orthorhombic TlGdZnSe₃ (thallium gadolinium zinc selenide) in Cmcm by r2SCAN+rVV10 -> energy separation to the next valence band of the same spin 0.31 eV
orthorhombic PaBr₂Cl₂ in Cmmm by r2SCAN+rVV10 -> energy separation to the next valence band of the same spin 2.49 eV